Simulation summary

r2SCAN+rVV10 run on orthorhombic Rb2S5 (rubidium sulfide) (P2_12_12_1, No. 19), (001) slab, top layer Rb, then S, from the bulk band edges finished: electron affinity (EA) = 1.74 eV
DFT-r2SCAN run on orthorhombic Ba2CaF6 (barium calcium fluoride) (Immm, No. 71), (110) slab, top layer F, then 2 F, from the bulk band edges finished: electron affinity (EA) = 0.47 eV
r2SCAN+U run on monoclinic MnHP2O7 (001) surface (P2_1/c, No. 14), top layer Mn, then HO4, from the bulk band edges finished: electron affinity (EA) = 5.90 eV
DFT-r2SCAN run on monoclinic Mn2Ba2As2O (001) surface (C2/m, No. 12), top layer Ba, then As, from the bulk band edges finished: electron affinity (EA) = 1.85 eV
DFT-r2SCAN run on fergusonite NbTbO4 (11-1) surface, top layer O, then Tb, from the bulk band edges (remark: 4f levels left out) finished: electron affinity (EA) = 1.72 eV
DFT-HSE06 run on stannite-type SnMnCu2Se4 (001) surface, top layer a half layer of Cu, then 2 Se, pattern: 1 of 2 that end so, from the bulk band edges finished: electron affinity (EA) = 4.53 eV
r2SCAN+rVV10 run on monoclinic C3H4KN7O (10-1) surface (P2_1, No. 4), top layer a half layer of H, then CN2, from the bulk band edges finished: electron affinity (EA) = 2.02 eV
DFT-r2SCAN run on monoclinic Y2Ag3BiS6 (yttrium silver bismuth sulfide) (C2/m, No. 12), (100) slab, top layer YAgS2, then YAgS2, from the bulk band edges finished: electron affinity (EA) = 3.34 eV
DFT-HSE06 run on C16H14FeN6S4 (P-1), (10-1) surface, ending in S over S (out of CS), C (out of CS), H, C and H3N, from the bulk band edges finished: electron affinity (EA) = 4.14 eV
DFT-r2SCAN run on orthorhombic CuYSrSe2S (001) surface (Cmcm, No. 63), top layer a half layer of SrCuS, then Se, from the bulk band edges finished: electron affinity (EA) = 3.36 eV
DFT-HSE06 run on monoclinic ZrCa2Si4O12 (001) surface (P2_1/m, No. 11), top layer 2 O, then 2 Zr, from the bulk band edges finished: electron affinity (EA) = 1.69 eV
DFT-HSE06 run on β-Al2Ca3N4 (110) surface, top layer Ca, then N, from the bulk band edges finished: electron affinity (EA) = -0.14 eV